Calculations on Ca5Co2O12Sc2 (space group C2) with r2SCAN+U yield a hole mass along the b-axis of 5.3 m_e, a mh* (6° from a) of 6.4 m_e and a hole effective mass at 6 degrees from the direction perpendicular to the ab plane of 8.4 m_e. Calculations on high-pressure orthorhombic iron tetraphosphide with r2SCAN yield an a-axis hole mass mh,a of 0.73 m_e, a hole effective mass along the c axis of 1.1 m_e and a hole mass along the b-axis of 1.2 m_e. Calculations on Ca2N2Sr (space group P-3m1) with r2SCAN yield an ab-plane hole mass of 1.4 m_e and a hole effective mass along the c axis of 2.8 m_e. With r2SCAN, we obtain for F4PbPd (space group I4/mcm) an ab-plane hole mass of 4.8 m_e and a hole effective mass along the c axis of 4.0 m_e.